First-principles data

| Compound | Case | Theory | Remark | Binding energy Eb of the zinc 2p3/2 level with respect to the vacuum level of the surface without adsorbates (calibrated to one measured line) [eV] |
|---|---|---|---|---|
| clean surface of InGaZnO4 in the amorphous phase | surface Zn atom (bonded to 3 O, and to P of the adsorbate; 1.6 Å below the adsorbate-free surface's top heavy atom) beside intact adsorbed PH3, adsorption density 0.86 nm⁻² | PBEsol ΔSCF on r2SCAN+rVV10 geometries | its lab check passed, but had no case like this; one small patch, and a learned potential made the glass; its calibration, in a metal, may not carry over | 1027.59 |